DFT results

YAu2Ge2 (I4/mmm), at 3 GPa
functional: PBEsol
lowest ω_opt(Γ) (< 0 if imaginary): 30.04 cm-1

TaPbF6 (R-3)
functional: PBEsol
lowest ω_opt(Γ) (< 0 if imaginary): 51.15 cm-1

wurtzite ZnS (P63mc), +2.25% shear strain between [1-100] and [0001]
functional: r2SCAN
lowest ω_opt(Γ) (< 0 if imaginary): 71.90 cm-1

MgGeP2 (P-4m2)
functional: PBEsol
lowest ω_opt(Γ) (< 0 if imaginary): 90.31 cm-1

CoRuTa4 (I422)
functional: PET-OMat-S (machine-learned potential)
lowest ω_opt(Γ) (< 0 if imaginary): 77.57 cm-1

Sc2MgO4 (Fd-3m)
functional: r2SCAN
lowest ω_opt(Γ) (< 0 if imaginary): 132.3 cm-1
mean κ_lat (T = 300 K): 23.67 W m-1 K-1
average lattice thermal conductivity of the isotopically pure crystal at room temperature: 23.85 W m-1 K-1

SnAgNiPd (I-4m2)
functional: SevenNet-0 (machine-learned potential)
remark: doubtful: it relaxed to a cell whose proportions differ from the given one's by over 8%
lowest ω_opt(Γ) (< 0 if imaginary): 84.05 cm-1

VGa3O7 (R3m), (11-20) plane strained biaxially by +2%, remaining dimensions unchanged
functional: r2SCAN
lowest ω_opt(Γ) (< 0 if imaginary): 61.74 cm-1
mean high-frequency relative permittivity: 3.905
direction-averaged n(0): 1.976

BiLi2Rb (R-3m)
functional: PBEsol+D3(BJ)
lowest ω_opt(Γ) (< 0 if imaginary): 51.89 cm-1

ZrGe2O6 (P-31m)
functional: MACE-MPA-0 (machine-learned potential)
lowest ω_opt(Γ) (< 0 if imaginary): 160.2 cm-1

B3N2P (Imm2), +3.6% biaxial strain in the (100) plane
functional: GFN1-xTB (tight binding)
lowest ω_opt(Γ) (< 0 if imaginary): 347.9 cm-1

Ga2Ba3O6 (I4/mmm)
functional: PBEsol
lowest ω_opt(Γ) (< 0 if imaginary): 64.77 cm-1
mean high-frequency relative permittivity: 4.734
direction-averaged n(0): 2.176

GaZn2Y3 (P4/mmm)
functional: GAM
lowest ω_opt(Γ) (< 0 if imaginary): 93.54 cm-1

thortveitite-type In2Ge2O7 (C2/m), +1% equibiaxial strain in (001)
functional: PBEsol
lowest ω_opt(Γ) (< 0 if imaginary): -50.82 cm-1
mean high-frequency relative permittivity: 4.024
direction-averaged n(0): 2.006

Al3ZnSc2 (R-3m), -0.75% equibiaxial strain in (0001)
functional: r2SCAN
lowest ω_opt(Γ) (< 0 if imaginary): 130.9 cm-1

Lu3CuO6 (P-1)
functional: PBEsol
lowest ω_opt(Γ) (< 0 if imaginary): 77.46 cm-1

HfO2 (Pca21), -2% uniaxial strain along [010]
functional: r2SCAN
lowest ω_opt(Γ) (< 0 if imaginary): 128.3 cm-1
mean κ_lat (T = 300 K): 11.81 W m-1 K-1
average lattice thermal conductivity of the isotopically pure crystal at room temperature: 11.85 W m-1 K-1
expt.: unstrained HfO2 (monoclinic, P21/c): thermal conductivity = 1.14 W/(m K)

HgZnBe2Se4 (I-4)
functional: r2SCAN
lowest ω_opt(Γ) (< 0 if imaginary): 55.96 cm-1
mean high-frequency relative permittivity: 6.894
direction-averaged n(0): 2.626
birefringence (n_e − n_o): -0.117

CuRb3I2 (Immm), +1% equibiaxial strain in (001)
functional: HSE06
lowest ω_opt(Γ) (< 0 if imaginary): 36.81 cm-1

Zn3BeO4 (P-4m2)
functional: r2SCAN
lowest ω_opt(Γ) (< 0 if imaginary): 96.41 cm-1
mean high-frequency relative permittivity: 3.960
direction-averaged n(0): 1.990

Co3Mn (Pm-3m)
functional: LDA
lowest ω_opt(Γ) (< 0 if imaginary): 232.2 cm-1

RhV (P2/m), +2% equibiaxial strain in (001)
functional: HSE06
lowest ω_opt(Γ) (< 0 if imaginary): 108.8 cm-1

CdGeBi2 (I-42d), in the unit cell of CdPbBi2
functional: PBEsol
lowest ω_opt(Γ) (< 0 if imaginary): 27.18 cm-1

FeZrCa2O6 (Fm-3m), in the unit cell of Ba2ZrFeO6
functional: PET-OMat-S (machine-learned potential)
lowest ω_opt(Γ) (< 0 if imaginary): -174.3 cm-1